DFT results

N diffusion along the coincidence interface of Mo(110) with Ta-terminated WC-type TaN(0001), matched at 15:14 surface cells, rotated by 0.4°, TaN strained by 1.4% and -0.7% by DFT-PBEsol (remark: the same calculation in r2SCAN missed its lab check; an idealized interface) -> segregation energy from its most stable site in bulk Mo (negative if bound) -2.28 eV